Within LDA, tetragonal Al3 As2 P1 (space group No. 119) is found to have a relative permittivity ε_r (electronic contribution, averaged over directions) of 9.413.

Al4HfZrC5 (space group R3m) (+3% biaxial strain in the (0001) plane) was studied in optB88-vdW, where its density of electronic states g(E) within roughly 0.4 eV on either side of the Fermi level equals 0.157 states/eV per atom.

HfTi3O8 (space group P-4m2) was studied in r2SCAN, where its formation enthalpy equals -3.31 eV/atom.

Within PBE, rhombohedral Cd1 Mg1 O6 Sn2 (space group No. 146) (+4.5% [0001] uniaxial strain) is found to have a directionally averaged hole effective mass (harmonic mean) of 2.246 m_0.

rock salt zirconium(III) nitride (+3% isotropic strain within the (110) plane) was studied in r2SCAN, where its density of electronic states g(E) within roughly 0.2 eV on either side of the Fermi level equals 0.328 states/eV per atom, its average v_F equals 10.09 10⁵ m/s, its elastic strain energy equals 32.35 meV/atom and its average in-plane normal stress (+ tensile, − compressive) equals 13.64 GPa.

orthorhombic Bi1 In1 Ni2 (space group No. 31) was studied in PBE, where its density of electronic states g(E) within roughly 0.2 eV on either side of the Fermi level equals 0.672 states/eV per atom.

monoclinic Hf4 Pt1 Zn1 (space group No. 12) (in the Hf4PtCd lattice) was studied in r2SCAN, where its theoretical bandgap energy equals 0.00 eV.

Within r2SCAN, a sheet of PtSeTe (+1% biaxial strain in its plane) (remark: doubtful) is found to have a vacuum work function of 5.14 eV.

rutile palladium(IV) oxide was studied in MACE-MPA-0 (machine-learned potential), where its volume per atom equals 11.4 Å3/atom.

trigonal Lu1 O3 Y1 (space group No. 156) ((0001) plane strained biaxially by +2%, remaining dimensions unchanged) was studied in GW (G₀W₀@PBE) (remark: doubtful: the result may have an error that comes from the set-up or the analysis), where its theoretical smallest direct gap equals 4.645 eV.

TiCrC2 (space group R-3m) (+1.5% biaxial strain in the (11-20) plane, other dimensions held) was studied in AM05, where its density of electronic states g(E) within roughly 0.2 eV on either side of the Fermi level equals 0.479 states/eV per atom and its average v_F equals 2.849 10⁵ m/s.

SiGe (space group P63/mmc) was studied in PBEsol, where its theoretical density equals 4.758 g/cc, its mean nearest-neighbour (NN) spacing equals 2.606 Å, its lattice parameter along the a axis equals 3.550 Å, its c-axis lattice parameter equals 6.440 Å and its mean distance d_avg of the 6 nearest atoms from the Ge site equals 2.606 Å.